DFT results

According to PBEsol on HSE06 geometries, hafnium-site scandium paired with hafnium-site niobium (Sc_Hf–Nb_Hf) in monoclinic HfO2 (P21/c, monoclinic) (charge +1, spin 1/2, about C1 symmetry) has a total spin-up minus spin-down population of the Hf atoms of -0.04 electrons, a total spin-up minus spin-down population of the Nb atoms of 0.00 electrons, a total spin-up minus spin-down population of the O atoms of 1.05 electrons and a total spin-up minus spin-down population of the Sc atoms of -0.01 electrons.
At the GGA-PBEsol level, the band of the Hf-O stretch of OH bonded to Hf (mixed with the bend of OH bonded to Hf; the 2nd highest in wavenumber of 3 such; one mode per cell) at the reacting site before the step Hf-O-H* + InMe3 → Hf-O-InMe2* + CH4 (earlier: HfCl4 binds at O-H and loses Cl as HCl, then H2O replaces the grafted group's Cl with OH, releasing HCl (three times)) on α-cristobalite SiO2(101) surface with 4.9 single silanol groups per nm² (1.6 nm² cell) (remark: not checked against measurements; less sure, as it couples to atoms that were held; rough, from few k-points) shows an IR band intensity per simulation cell (sum over both field directions parallel to the surface) of 52 km/mol.